Simulation summary

Compound & Space group & Case & Theory & Remark & Result \\
\hline
magnesium rhodium silicide Mg$_{2}$RhSi & P6$_{3}$/mmc & (10$\bar{1}$0)-oriented surface, 10.8 Å film & r²SCAN & - & mean distance to the nearest neighbour 2.543 Å; distance between the film's outermost nuclei 9.540 Å; shortest distance between two atoms 2.313 Å \\
intermetallic Ir$_{2}$Ni & Pnma & (001)-oriented surface, 3.9 Å film & r²SCAN & - & mean distance to the nearest neighbour 2.498 Å; distance between the film's outermost nuclei 2.452 Å; shortest distance between two atoms 2.447 Å \\
Cd3HgS3Se & Cm & (010) surface, 4.2 Å film & HSE & - & mean distance to the nearest neighbour 2.473 Å; distance between the film's outermost nuclei 2.855 Å; shortest distance between two atoms 2.455 Å \\
ZrMnRh2 & Fm-3m & (110) surface, 6.6 Å film & GGA-PBEsol & - & mean distance to the nearest neighbour 2.648 Å; distance between the film's outermost nuclei 4.512 Å; shortest distance between two atoms 2.594 Å \\
AlNbO4 & C2/c & (010) surface, 5.0 Å film & HSE & - & mean distance to the nearest neighbour 1.811 Å; distance between the film's outermost nuclei 4.274 Å; shortest distance between two atoms 1.729 Å \\
intermetallic Hf$_{2}$IrPd & C2/m & (001)-oriented surface, 13.3 Å film & r²SCAN & - & mean distance to the nearest neighbour 2.701 Å; distance between the film's outermost nuclei 12.75 Å; shortest distance between two atoms 2.626 Å \\
intermetallic RhCu$_{4}$Zn$_{5}$ & P4/mmm & (101)-oriented surface, 11.6 Å film & r²SCAN & - & mean distance to the nearest neighbour 2.495 Å; distance between the film's outermost nuclei 10.97 Å; shortest distance between two atoms 2.399 Å \\
hafnium titanium nitride Hf$_{2}$TiN & Immm & (010)-oriented surface, 10.2 Å film & r²SCAN & - & mean distance to the nearest neighbour 2.138 Å; distance between the film's outermost nuclei 8.545 Å; shortest distance between two atoms 1.963 Å \\
intermetallic BaCu$_{2}$Al & Pmmn & (010)-oriented surface, 6.9 Å film & r²SCAN & - & mean distance to the nearest neighbour 2.605 Å; distance between the film's outermost nuclei 5.505 Å; shortest distance between two atoms 2.435 Å \\
zirconium carbide Zr$_{5}$C$_{4}$ & R$\bar{3}$m & (10$\bar{1}$1)-oriented surface, 8.6 Å film & r²SCAN & - & mean distance to the nearest neighbour 2.196 Å; distance between the film's outermost nuclei 7.560 Å; shortest distance between two atoms 2.105 Å \\
intermetallic Rh$_{5}$Co & P$\bar{3}$m1 & (10$\bar{1}$0)-oriented surface, 4.6 Å film & r²SCAN & - & mean distance to the nearest neighbour 2.531 Å; distance between the film's outermost nuclei 3.615 Å; shortest distance between two atoms 2.364 Å \\
intermetallic BaCaPb & P4/nmm & (101)-oriented surface, 17.8 Å film & r²SCAN & - & mean distance to the nearest neighbour 3.346 Å; distance between the film's outermost nuclei 17.54 Å; shortest distance between two atoms 3.118 Å \\
intermetallic YSc$_{2}$Cu & - & (110) surface slab, about 8 Å thick (on the ordered crystal's own axes), with Li for the outermost Sc & GGA-PBEsol & - & mean distance to the nearest neighbour 2.615 Å; height between the outermost atoms 6.948 Å; distance from a replaced site to the nearest atom of the rest of the film 2.541 Å \\
Mg6Bi2N & Fm-3m & (111) surface, 10.4 Å film & r²SCAN & - & mean distance to the nearest neighbour 2.409 Å; distance between the film's outermost nuclei 8.145 Å; shortest distance between two atoms 2.171 Å \\
hexagonal U$_{3}$O$_{8}$ & - & (10$\bar{1}$0)-oriented surface, 17.6 Å film & GGA-PBEsol & - & mean distance to the nearest neighbour 2.070 Å; distance between the film's outermost nuclei 16.33 Å; shortest distance between two atoms 1.954 Å \\
RbBrF$_{2}$ & R$\bar{3}$m & (11$\bar{2}$0)-oriented surface, 4.6 Å film & HSE & - & mean distance to the nearest neighbour 2.140 Å; distance between the film's outermost nuclei 2.542 Å; shortest distance between two atoms 1.954 Å \\
rubidium iridium oxide Rb$_{4}$IrO$_{4}$ & I4/m & (100)-oriented surface, 8.2 Å film & HSE & not the ground state & mean distance to the nearest neighbour 2.292 Å; distance between the film's outermost nuclei 8.046 Å; shortest distance between two atoms 1.891 Å \\
intermetallic Ca$_{3}$Mg$_{2}$Al & - & (110) surface slab, about 11 Å thick, with Ba for the outermost Ca & GGA-PBEsol & - & mean distance to the nearest neighbour 3.296 Å; height between the outermost atoms 9.678 Å; distance from a replaced site to the nearest atom of the rest of the film 3.444 Å \\
ordered W$_{0.25}$Mo$_{0.75}$Ru & P$\bar{6}$m2 & (11$\bar{2}$0)-oriented surface, 5.5 Å film & r²SCAN & - & mean distance to the nearest neighbour 2.571 Å; distance between the film's outermost nuclei 3.790 Å; shortest distance between two atoms 2.556 Å \\
MnRh5In4 & P4/mmm & (101) surface, 6.2 Å film & r²SCAN & - & mean distance to the nearest neighbour 2.615 Å; distance between the film's outermost nuclei 5.408 Å; shortest distance between two atoms 2.506 Å \\
Gd2AgZn & P4/mmm & (110) surface, 5.1 Å film & GGA-PBEsol & - & mean distance to the nearest neighbour 2.943 Å; distance between the film's outermost nuclei 2.661 Å; shortest distance between two atoms 2.938 Å \\
yttrium copper phosphide YCu$_{3}$P$_{2}$ & P$\bar{3}$m1 & (11$\bar{2}$0)-oriented surface, 5.9 Å film & r²SCAN & - & mean distance to the nearest neighbour 2.433 Å; distance between the film's outermost nuclei 4.283 Å; shortest distance between two atoms 2.315 Å \\
intermetallic Be$_{2}$Hf & P6/mmm & (11$\bar{2}$0)-oriented surface, 5.6 Å film & r²SCAN & - & mean distance to the nearest neighbour 2.316 Å; distance between the film's outermost nuclei 3.709 Å; shortest distance between two atoms 2.155 Å \\
AgIBr$_{2}$ & C2/m & (100)-oriented surface, 11.0 Å film & r²SCAN & - & mean distance to the nearest neighbour 2.751 Å; distance between the film's outermost nuclei 9.916 Å; shortest distance between two atoms 2.715 Å \\
In$_{2}$GaP$_{2}$Sb & Cm & (010)-oriented surface, 4.2 Å film & HSE & - & mean distance to the nearest neighbour 2.431 Å; distance between the film's outermost nuclei 3.221 Å; shortest distance between two atoms 2.292 Å \\
intermetallic ZnGaBi & F$\bar{4}$3m & (110)-oriented surface, 9.3 Å film & GGA-PBEsol & - & mean distance to the nearest neighbour 2.732 Å; distance between the film's outermost nuclei 7.637 Å; shortest distance between two atoms 2.562 Å \\
Zr2NbTe6 & C2/m & sheet, 2 layers & r2SCAN+D3(BJ) & - & mean distance to the nearest neighbour 2.853 Å; height between the outermost atoms 10.66 Å; mean spacing of the layers 7.007 Å \\
tungsten vanadium selenide WV$_{3}$Se$_{8}$ & Cm & nanosheet, 1 layer & r2SCAN+D3(BJ) & - & mean distance to the nearest neighbour 2.493 Å; height between the outermost atoms 3.253 Å; lattice constant a 3.315 Å; lattice constant b 11.54 Å \\
RbO$_{2}$F$_{2}$ & C2/m & (100)-oriented surface, 13.3 Å film & GGA-PBEsol & - & mean distance to the nearest neighbour 1.802 Å; distance between the film's outermost nuclei 10.76 Å; shortest distance between two atoms 1.174 Å \\
w-InN & - & (10$\bar{1}$0)-oriented surface, 12.3 Å film & r²SCAN & - & mean distance to the nearest neighbour 2.115 Å; distance between the film's outermost nuclei 10.25 Å; shortest distance between two atoms 2.044 Å \\
intermetallic Mn$_{5}$Fe & Cmmm & (100)-oriented surface, 10.5 Å film & GGA-PBEsol & doubtful & mean distance to the nearest neighbour 2.391 Å; distance between the film's outermost nuclei 8.929 Å; shortest distance between two atoms 2.313 Å \\
Fe$_{2}$P$_{2}$O$_{7}$ & C2/m & (010)-oriented surface, 8.0 Å film & r²SCAN & - & mean distance to the nearest neighbour 1.616 Å; distance between the film's outermost nuclei 6.718 Å; shortest distance between two atoms 1.513 Å \\